orthorhombic ScNbP (0 1 0) surface [Pnma], thickness t = 3.5 Å / r²SCAN / work function φ: 3.2 eV
tetragonal Ag4SiO4 [P42/n], antimony at the silicon position, on 1 of 4 sublattice sites / vdW-DF-cx / theoretical width of the largest electronic gap close to EF: 0.494 eV / theoretical highest occupied to lowest unoccupied eigenvalue gap: 0.000 eV
tetragonal SrLaRu2Si2 [P4mm], neutral lanthanum vacancy, supercell size: 24 atoms, reference: pure elements / WC (remark: doubtful: it includes the strain energy of another functional's geometry) / defect formation energy: 2.8 eV
monoclinic GeSiO4 (0 0 1) surface [P21/c], thickness t = 7.0 Å / r²SCAN / VBM depth below vacuum: 7.5 eV
tetragonal Ta2MoPd [P4/mmm] / PET-OMat-S (machine-learned potential) / c44: 74.28 GPa / Poisson's ratio from the Hill-averaged bulk and shear moduli: 0.347 / longitudinal acoustic velocity (polycrystalline average): 4.630 km/s / polycrystalline shear wave velocity: 2.243 km/s / Debye temperature from elastic constants: 292.7 K
hexagonal CaVGe3 (10-10) surface [P63/mmc], thickness t = 5.3 Å / HISS / theoretical bandgap energy: 0.0 eV
monoclinic Zr2CoGe2 [C2/m], hafnium at the zirconium position (15-fold site), 12.5% Hf-doped / r²SCAN / unit-cell parameter a: 9.876 Å / length of lattice vector b: 3.958 Å / cell length c: 9.631 Å / ⟨dNN⟩ (dopant site, 15-fold coordination): 3.030 Å / relative change in mean atomic volume: -0.426 %
orthorhombic Sc4PtAu3 [Pmmm], neutral platinum vacancy, supercell size: 32 atoms, reference: pure elements / r²SCAN / defect formation energy: 2.6 eV
Y2RhSi2 [C2/m], Pt substituting for Rh, 1 in 6 / r²SCAN / unit-cell parameter a: 10.47 Å / length of lattice vector b: 4.230 Å / cell length c: 10.11 Å / ⟨dNN⟩ (dopant site, 4-fold coordination): 2.563 Å / relative change in mean atomic volume: 0.316 %
rhombohedral MgPb3S2Se2 [R3m], bismuth at the lead position (next to 6 S), on 1 of 12 sublattice sites / r²SCAN / unit-cell parameter a: 4.136 Å / cell length c: 41.76 Å / ⟨dNN⟩ (dopant site, 6-fold coordination): 2.894 Å / relative change in mean atomic volume: 0.037 %
monoclinic YAgS2 (0 0 1) surface [C2/m], thickness t = 12.2 Å / HSE06 / theoretical bandgap energy: 1.8 eV
TiCrN2 [P-3m1], Sn substituting for Cr (site 1 of 2), 1 in 12 / r²SCAN (remark: not the ground state) / substitution energy: 3.7 eV